Simulation summary

Calculations on layered hexagonal phase of GaN containing strontium at 8.33% and titanium at 8.33% of the cation sites, constrained to stay flat (0 GPa, Ga40Sr4Ti4N48 quasirandom supercell, single configuration) with HSE06 on r²SCAN+rVV10 geometries (remark: this method missed its lab check) yield a computed band-gap energy (counting any defect levels) of 2.39 eV.

Calculations on two-layer InSe in parallel orientation (lower layer AbbA, upper layer BccB) (compressed along the stacking direction at 4 GPa, stacking written bottom first, anions in caps) with optB86b-vdW (remark: not checked against measurements) yield a computed band-gap energy of 0.84 eV.

With r²SCAN+rVV10, we obtain for Ca-substituted ZnO in the layered hexagonal phase, kept flat, with Ca at 33.3% cation-site occupancy (0 GPa, Zn32Ca16O48 quasirandom supercell, single configuration) (remark: the same calculation in HSE06 missed its lab check) a computed band-gap energy (counting any defect levels) of 2.04 eV.

With HSE06 on r²SCAN+rVV10 geometries, we obtain for polar orthorhombic (Pca21) HfO2 with Sr on 3.12% of the cation sites and compensating vacancies on 1.56% of the O sites (-3% biaxially strained (001) film, disorder represented by a single Hf31SrO63 SQS, concerted polarization flip along the tetragonal pathway) a computed band-gap energy (at the transition state) of 5.69 eV.

With HSE06 on r²SCAN+rVV10 geometries, we obtain for polar orthorhombic (Pca21) HfO2 with Sc on 12.5% of the cation sites and Nb on 12.5% of the cation sites (stress-free, one quasi-random Hf24Sc4Nb4O64 cell, uniform polarization reversal with the polar and spacer layers swapping roles) a computed band-gap energy (at the transition state) of 4.94 eV.

With r2SCAN, we obtain for ZrO2 (polar orthorhombic, Pca2_1) co-doped with Al on 3.12% and Y on 3.12% of cation sites, with charge-compensating vacancies on 1.56% of the O sublattice (0 GPa, Zr30AlYO63 quasirandom supercell, single configuration) (remark: not checked against measurements) a computed band-gap energy (counting any defect levels) of 4.12 eV.

With r²SCAN+rVV10, we obtain for zinc blende Al0.75Sc0.25N with In on 4.17% of the cation sites (stress-free, one quasi-random Al34Sc12In2N48 cell) (remark: the same calculation in HSE06 missed its lab check) a computed band-gap energy (counting any defect levels) of 3.37 eV.

With r²SCAN+rVV10, we obtain for perovskite SrTiO3 with 1 Ga for Ti and 1 Nb for Ti in 4 formula units (lowest arrangement found, stress-free, space group P4) (remark: not checked against measurements) a computed band-gap energy of 2.01 eV.

With HSE06 on r²SCAN+rVV10 geometries, we obtain for a parallel bilayer of GaS on H-MoTe2 in AbA CaaC stacking (stacking listed bottom to top, anions in uppercase, layers strained to a common in-plane lattice constant) (remark: not checked against measurements) a computed band-gap energy of 1.45 eV.

Calculations on a vdW heterobilayer with MoSe2 as the bottom layer and H-WSTe as the top layer (Te-W-S, Te at the interface) in AbA CbC registry (stacking listed bottom to top, anions in uppercase, layers strained to a common in-plane lattice constant) with HSE06 on r²SCAN+rVV10 geometries (remark: not checked against measurements) yield a computed band-gap energy of 0.85 eV.

With HSE06 on r²SCAN+rVV10 geometries, we obtain for layered hexagonal AlN (layers constrained to be planar) with 25% of the cations replaced by Sc atoms that fill adjacent basal planes one after another (relaxed lattice, Al36Sc12N48 simulation cell) (remark: this method missed its lab check) a computed band-gap energy (counting any defect levels) of 3.95 eV.

With r²SCAN+rVV10, we obtain for monoclinic Hf0.5Zr0.5O2 (P21/c) alloyed with Ge at 3.12% of the metal sites (0 GPa, Zr16Hf15GeO64 quasirandom supercell, single configuration) (remark: not checked against measurements) a computed band-gap energy (counting any defect levels) of 4.12 eV.